According to derived from our DFT code (r2SCAN) and from the RPA on formation and cohesion (on PBE's orbitals), ZrTe (zirconium monotelluride) (space group P-6m2) has a RPA correction to E_form of -0.03 eV atom⁻¹.
At the derived from our DFT code (r2SCAN) and from the RPA on formation and cohesion (on PBE's orbitals) level, half-Heusler TiIrSb (space group F-43m) shows a RPA correction to E_form of 0.09 eV atom⁻¹.
According to derived from ABINIT (r2SCAN) and from the RPA on formation and cohesion (on PBE's orbitals), Na2PtH4 (space group I4/mmm) has a RPA correction to E_form of 0.06 eV atom⁻¹.
At the derived from ABINIT (r2SCAN) and from the RPA on formation and cohesion (on PBE's orbitals) level, PdH (palladium monohydride) (space group F-43m) shows a RPA correction to E_form of 0.09 eV atom⁻¹.
According to derived from our DFT code (r2SCAN) and from the RPA on formation and cohesion (on PBE's orbitals), CoNiAs2 (space group P-3m1) has a RPA correction to E_form of -0.04 eV atom⁻¹.
According to derived from our DFT code (r2SCAN) and from the RPA on formation and cohesion (on PBE's orbitals), Rh3H8 (space group I4/mmm) has a RPA correction to E_form of 0.14 eV atom⁻¹.
According to derived from our DFT code (PBEsol) and from the RPA on formation and cohesion (on PBE's orbitals), CaNiH3 (space group Pm-3m) has a RPA correction to E_form of 0.16 eV atom⁻¹.
According to derived from our DFT code (r2SCAN) and from the RPA on formation and cohesion (on PBE's orbitals), Ru2NbAl (space group Fm-3m) has a RPA correction to E_form of 0.07 eV atom⁻¹.
At the derived from our DFT code (r2SCAN) and from the RPA on formation and cohesion (on PBE's orbitals) level, B2 ScIr (space group Pm-3m) shows a RPA correction to E_form of 0.05 eV atom⁻¹.
According to derived from ABINIT (r2SCAN) and from the RPA on formation and cohesion (on PBE's orbitals), CuH (space group P63mc) has a RPA correction to E_form of 0.02 eV atom⁻¹.
At the derived from our DFT code (PBEsol) and from the RPA on formation and cohesion (on PBE's orbitals) level, Mg2FeH6 (space group Fm-3m) shows a RPA correction to E_form of 0.10 eV atom⁻¹.
According to derived from ABINIT (r2SCAN) and from the RPA on formation and cohesion (on PBE's orbitals), Li2PtH2 (space group I4/mmm) has a RPA correction to E_form of 0.07 eV atom⁻¹.
At the derived from our DFT code (r2SCAN) and from the RPA on formation and cohesion (on PBE's orbitals) level, tetragonal potassium azide (space group I4/mcm) shows a RPA correction to E_form of 0.18 eV atom⁻¹.
According to derived from ABINIT (r2SCAN) and from the RPA on formation and cohesion (on PBE's orbitals), Pd3H4 (space group P-43m) has a RPA correction to E_form of 0.11 eV atom⁻¹.